Calculated properties

* TiCuSb (space group Cmcm, No. 63): DFT-r2SCAN highest magnetic moment on any atom 0.78 Bohr magnetons, μ0M 0.00 T, absolute DOS spin polarization at EF 0.0 %, ferromagnetic stabilization energy relative to the lowest competing magnetic order -11 meV per magnetic atom
* L10 NiPd (space group P4/mmm, No. 123): DFT-PBE highest magnetic moment on any atom 0.81 Bohr magnetons, μ0M 0.47 T, absolute DOS spin polarization at EF 80 %, ferromagnetic stabilization energy relative to the lowest competing magnetic order 58 meV per magnetic atom
* FeRhO3 (space group P63/mmc, No. 194): r2SCAN+U highest magnetic moment on any atom 3.71 Bohr magnetons, μ0M 0.00 T, ferromagnetic stabilization energy relative to the lowest competing magnetic order -262 meV per magnetic atom
* NiMnAl2O6 (space group R3): r2SCAN+U highest magnetic moment on any atom 2.62 Bohr magnetons, μ0M 0.13 T, ferromagnetic stabilization energy relative to the lowest competing magnetic order -48 meV per magnetic atom
* KFeAs (space group P4/nmm, No. 129): DFT-PBE highest magnetic moment on any atom 2.12 Bohr magnetons, μ0M 0.00 T, absolute DOS spin polarization at EF 0.0 %, ferromagnetic stabilization energy relative to the lowest competing magnetic order -88 meV per magnetic atom
* Fe2VO5 (space group C2/c, No. 15): r2SCAN+U highest magnetic moment on any atom 3.86 Bohr magnetons, μ0M 0.00 T, ferromagnetic stabilization energy relative to the lowest competing magnetic order -101 meV per magnetic atom
* Li4OsO5 (space group I4/m, No. 87): DFT-r2SCAN highest magnetic moment on any atom 0.74 Bohr magnetons, μ0M 0.00 T
* NbVTcGa (space group F-43m, No. 216): DFT-r2SCAN highest magnetic moment on any atom 1.90 Bohr magnetons, μ0M 0.39 T, absolute DOS spin polarization at EF 100 %, ferromagnetic stabilization energy relative to the lowest competing magnetic order 160 meV per magnetic atom
* Cs2FeF6 (space group I4/mmm, No. 139): DFT-PBE highest magnetic moment on any atom 1.59 Bohr magnetons, μ0M 0.12 T
* CrZnSbTe (space group R3m, No. 160): DFT-r2SCAN (remark: the magnetic order is undecided) highest magnetic moment on any atom 3.29 Bohr magnetons, μ0M 0.35 T, absolute DOS spin polarization at EF 35 %, ferromagnetic stabilization energy relative to the lowest competing magnetic order 1.2 meV per magnetic atom
* CaFe(CN)2 (space group R-3m, No. 166): DFT-r2SCAN highest magnetic moment on any atom 2.22 Bohr magnetons, μ0M 0.00 T, absolute DOS spin polarization at EF 0.0 %, ferromagnetic stabilization energy relative to the lowest competing magnetic order -19 meV per magnetic atom
* MgMnVSe3 (space group P3m1, No. 156): r2SCAN+rVV10 highest magnetic moment on any atom 4.37 Bohr magnetons, μ0M 0.00 T, ferromagnetic stabilization energy relative to the lowest competing magnetic order -49 meV per magnetic atom
* La2Mn3O9 (space group P-3m1, No. 164): DFT-r2SCAN highest magnetic moment on any atom 2.38 Bohr magnetons, μ0M 0.00 T, ferromagnetic stabilization energy relative to the lowest competing magnetic order -107 meV per magnetic atom
* Co5Ni2P (space group Cmcm, No. 63): DFT-r2SCAN highest magnetic moment on any atom 2.02 Bohr magnetons, μ0M 1.24 T, absolute DOS spin polarization at EF 50 %, ferromagnetic stabilization energy relative to the lowest competing magnetic order 98 meV per magnetic atom
* GdPd6Ag (space group Fm-3m, No. 225): DFT-r2SCAN (remark: the magnetic order is undecided) highest magnetic moment on any atom 7.00 Bohr magnetons, μ0M 0.00 T, absolute DOS spin polarization at EF 0.0 %, ferromagnetic stabilization energy relative to the lowest competing magnetic order -2 meV per magnetic atom
* V3BrCl5 (space group Cm, No. 8): DFT-r2SCAN highest magnetic moment on any atom 2.45 Bohr magnetons, μ0M 0.00 T, ferromagnetic stabilization energy relative to the lowest competing magnetic order -12.8 meV per magnetic atom
* EuOF (space group P4/nmm, No. 129): DFT-r2SCAN highest magnetic moment on any atom 5.96 Bohr magnetons, μ0M 1.64 T, ferromagnetic stabilization energy relative to the lowest competing magnetic order 0.0 meV per magnetic atom
* LiVCl3 (space group R3c, No. 161): r2SCAN+U highest magnetic moment on any atom 2.52 Bohr magnetons, μ0M 0.35 T, ferromagnetic stabilization energy relative to the lowest competing magnetic order 2.1 meV per magnetic atom
* Ca3CrN3 (space group Cmcm, No. 63): DFT-r2SCAN highest magnetic moment on any atom 0.71 Bohr magnetons, μ0M 0.00 T, ferromagnetic stabilization energy relative to the lowest competing magnetic order -23 meV per magnetic atom
* NaNb3Se6 (space group P-62m): r2SCAN+rVV10 (remark: the magnetic order is undecided) highest magnetic moment on any atom 0.40 Bohr magnetons, μ0M 0.00 T, absolute DOS spin polarization at EF 0.0 %, ferromagnetic stabilization energy relative to the lowest competing magnetic order 0.0 meV per magnetic atom
* MnMo2O7 (space group R-3m, No. 166): r2SCAN+U (remark: the magnetic order is undecided) highest magnetic moment on any atom 4.21 Bohr magnetons, μ0M 0.27 T, ferromagnetic stabilization energy relative to the lowest competing magnetic order -0.2 meV per magnetic atom
* Li3Co4Cr3O10 (space group C2): r2SCAN+U highest magnetic moment on any atom 2.61 Bohr magnetons, μ0M 1.35 T, ferromagnetic stabilization energy relative to the lowest competing magnetic order 3 meV per magnetic atom
* Fe3GaO6 (space group Pc, No. 7): DFT-r2SCAN highest magnetic moment on any atom 3.74 Bohr magnetons, μ0M 0.00 T, ferromagnetic stabilization energy relative to the lowest competing magnetic order -318 meV per magnetic atom
* Mn6SiBC2 (space group Pmma): DFT-r2SCAN highest magnetic moment on any atom 2.71 Bohr magnetons, μ0M 1.67 T, absolute DOS spin polarization at EF 30 %, ferromagnetic stabilization energy relative to the lowest competing magnetic order 57 meV per magnetic atom